Calculated properties

- PtSr/amorphous Al2O3 gate stack: r²SCAN with HSE06 band edges (remark: a learned potential made the glass; doubtful) φBp 5.01 eV
- Ir(001)/SnO2-ended cubic perovskite-structured BaSnO3(001) interface: r²SCAN+rVV10 interfacial distance 2.08 Å
- I4/mmm Hf3Te2(001) on P4/nmm LaOCl(001): r²SCAN+rVV10 with HSE06 band edges (remark: this method failed a lab check: a barrier's change between two metals on one substrate) φBn 1.68 eV, φBp 3.93 eV
- Re(0001)/Ta-ended ε-Fe2N-structured Ta2N(0001) interface: r²SCAN+rVV10 work of separation W_sep 6.04 J/m^2, interfacial work of adhesion (bounded above by 2γ of the metal) 6.04 J/m^2, contact angle 28.0 degrees, interfacial distance 2.19 Å
- Gd2BiO2(101) contact on HfO2(010) [Pbca]: r²SCAN+rVV10 with HSE06 band edges (remark: this method failed a lab check: a barrier's change between two metals on one substrate; 4f levels left out) φBn 0.849 eV, φBp 5.16 eV
- NaI(100)/Li2CN2(213) junction, fit 2: r²SCAN+rVV10 work of separation W_sep 0.324 J/m^2, minimum atom–atom distance between film and substrate 2.39 Å, interface dipole (ID) 0.00716 eV
- Fd-3m MgAl2O4(110) on Pbam Bi2Al4O9(100): r²SCAN+rVV10 work of separation W_sep 1.29 J/m^2, minimum atom–atom distance between film and substrate 1.76 Å, interface dipole (ID) 0.840 eV
- ThO2(110)/CuGaSe2(101) junction, fit 2: r²SCAN+rVV10 work of separation W_sep 0.725 J/m^2, minimum atom–atom distance between film and substrate 1.82 Å, interface dipole (ID) -1.73 eV
- amorphous Si0.6Al0.4O1.54N0.17/GaN heterojunction: r²SCAN with hybrid band edges (remark: a learned potential made the glass; this method failed a lab check: barrier for electrons) conduction band discontinuity (barrier for electrons) 3.93 eV
- TlInCl2 (#123): derived from HSE06 and from an estimate of the branch point (r²SCAN+rVV10) shifted CNL position E_CNL − EV 1.060 eV
- AlAs(100)/cubic BN(100) junction, fit 2: r²SCAN+rVV10 work of separation W_sep 2.74 J/m^2, minimum atom–atom distance between film and substrate 1.81 Å, interface dipole (ID) -1.32 eV
- ZnGa2O4(110)/SiC(110) [F-43m] junction: r²SCAN+rVV10 work of separation W_sep 2.36 J/m^2, minimum atom–atom distance between film and substrate 1.65 Å, interface dipole (ID) 0.198 eV
- Ti2Ir5Ga (P4/mmm): DFT (r2SCAN) magnetization M 0.00 Bohr magnetons per atom
- tetragonal BaTiO3(100) deposited on Sr3Sn2O7(100): r²SCAN+rVV10 with HSE06 band edges valence band offset (BaTiO3 relative to Sr3Sn2O7) 0.480 eV, conduction band offset (BaTiO3 relative to Sr3Sn2O7) -0.366 eV
- I-42d AgAlS2(101) on R3m InGaZnO4(11-20): r²SCAN+rVV10 with HSE06 band edges valence band offset (AgAlS2 relative to InGaZnO4) 1.49 eV, conduction band offset (AgAlS2 relative to InGaZnO4) 1.69 eV
- P42/mnm MgF2(110) on Cmcm NaAlF4(010): r²SCAN+rVV10 work of separation W_sep 0.264 J/m^2, minimum atom–atom distance between film and substrate 2.36 Å, interface dipole (ID) 0.0876 eV